Calculated properties

r2SCAN-D4//PBE0-D3(BJ) run on gas-phase reaction RhCl(CO)2 → Rh(CO)2 + Cl (remark: not checked against measurements) finished: reaction enthalpy at 298 K = 373.0 kJ/mol
r²SCAN run on amorphous In-Ga-Zn oxide (In:Ga:Zn = 1:1:2) (remark: a learned potential made the glass) finished: mean In-O bond length = 2.174 Å, mean Ga-O bond length = 1.871 Å, mean Zn-O bond length = 2.006 Å, mean coordination number of In = 5.43, mean coordination number of Ga = 4.15, mean coordination number of Zn = 4.14